Calculated properties

Calculations on CaSn2S3 (P-3m1) with r2SCAN yield a volume of 24.4 Å³/atom.
With HSE06, we obtain for Hf1 In1 Mg2 (P4/mmm, tetragonal) (remark: without LO-TO splitting) a highest zone-center phonon of 273 cm-1.
With r2SCAN, we obtain for Cr4 Hf1 Ti1 (Pmma, orthorhombic) a calculated band gap of 0.00 eV.
Calculations on Ba1 Co1 Cu1 Lu1 O5 (P4mm, tetragonal) with MACE-MPA-0 (machine-learned potential) yield a volume of 13.1 Å³/atom.
Calculations on C6 Si3 Ti2 V1 (P3m1, trigonal) (external pressure of 4 GPa) with TASK yield a density of states within about 0.4 eV of the Fermi level of 0.259 states/eV per atom.
With rev-vdW-DF2, we obtain for Mo2 Se3 Te5 W2 (Cm, monoclinic) (external pressure of 2 GPa) a volume of 22.6 Å³/atom.
With PET-OMat-S (machine-learned potential), we obtain for Cd8 S3 Se1 Te4 (C2, monoclinic) (remark: without LO-TO splitting) a highest zone-center phonon of 248 cm-1.
Calculations on PbGeAs2O8 (C2/m) with AM05 yield a volume of 13.5 Å³/atom.